DFT results

1. Ge_Si+H near the a-SiO$_{2}$/a-InGaZnO$_{4}$ interface (model 2), depth in a-SiO$_{2}$ = 2.5 Å, relative to interface 1: r2SCAN (remark: one site in one model; not checked against measurements) reaction energy of passivation with H$_{2}$ as the atomic reservoir, E$_{F}$ at midgap of amorphous InGaZnO$_{4}$ (negative if exothermic) -1.15 eV
2. NiAl (Pm-3m), Co migration by the vacancy mechanism, on Al's site, paired with a vacancy of Al: r2SCAN (remark: not checked against measurements) solute–vacancy binding energy (positive = attractive) -0.01 eV